Within DFT-PBEsol, the (100) facet of SrBaSi₄ in I-4m2 (t_film = 9.0 Å) is found to have a workfunction of 3.00 eV.
Within PET-OMat-S (machine-learned potential), ZnHg₄Se₅ in R3m is found to have a V/N of 29.3 Å3/atom.
Within DFT-PBEsol, a neutral mercury-on-tellurium antisite in Hg₂SeTe in P3m1 (pure-element reservoirs, 36-atom supercell) is found to have a formation energy of 1.34 eV.
Within DFT-PBEsol, a (110) film of RhMn (~8 Å thick, outermost Mn replaced by Re) is found to have an electronic density of states near the Fermi level (within about 0.2 eV) of 1.216 states/eV per atom, a DOS spin polarization near E_F of 12.90 % and a largest atomic spin magnetic moment of 2.907 μ_B.
The (010) facet of herzenbergite (SnS) (t_film = 8.1 Å) was studied in DFT-PBE, where its mean nearest-neighbour distance equals 2.561 Å, its geometric slab thickness excluding atomic radii equals 5.931 Å and its minimum interatomic distance equals 2.520 Å.
Substitutional boron on the carbon site (site 2 of 2) in ZrHf₂C₃ in Immm (site fraction 1/15) was studied in DFT-PBE, where its lattice constant a equals 3.308 Å, its lattice parameter b equals 4.679 Å, its c-axis length equals 9.923 Å, its mean dopant–neighbour distance over the 6 closest atoms equals 2.381 Å and its relative change in mean atomic volume equals 0.663 %.
Within DFT-PBE, the (10-10) facet of BiTlTe₂ in R-3m (t_film = 5.3 Å) is found to have an ionization potential (IP) of 4.69 eV.
A neutral tantalum monovacancy (site 1 of 2) in Ta₂AgLiO₆ in R3 (pure-element reservoirs, 40-atom supercell) was studied in MACE-MPA-0+D3(BJ) (machine-learned potential), where its formation energy equals 13.15 eV.
Pt₃Se₄S₂ in R3 was studied in r2SCAN+D3(BJ)-ATM (remark: doubtful: it relaxed to a cell whose proportions differ from the given one's by over 8%), where its V/N equals 20.7 Å3/atom.
Substitutional titanium on the tantalum site in D022 Al₃Ta in I4/mmm (site fraction 1/9) was studied in DFT-PBEsol, where its lattice constant a equals 3.828 Å, its c-axis length equals 8.514 Å, its mean dopant–neighbour distance over the 12 closest atoms equals 2.798 Å and its relative change in mean atomic volume equals -0.008 %.
Within DFT (LDA), B₄SbAs₃ in P-43m is found to have a bulk elastic modulus of 132 GPa.
A neutral silicon self-interstitial in Ge₂Si in P3m1 (36-atom simulation cell) was studied in GFN1-xTB (tight binding), where its computed E_LUMO − E_HOMO equals 0.000 eV.
In₃PAsSb in Cm was studied in DFT-HSE06, where its computed lowest direct band-gap energy E_dir equals 0.454 eV.
Within SevenNet-0 (machine-learned potential), substitutional iron on the gallium site in GaAs in P3m1 (site fraction 1/18) is found to have a substitutional energy of 1.59 eV.
The (0001) facet of rhombohedral LaOF (t_film = 20.1 Å) was studied in DFT-PBEsol, where its conduction band minimum below the vacuum level equals 1.60 eV.
A neutral tellurium monovacancy (next to 1 Bi and 2 Sb) in a sheet of BiSbTe₃ (20-atom simulation cell) was studied in revPBE+D3(BJ) (remark: doubtful), where its conduction band minimum below the vacuum level equals 4.20 eV.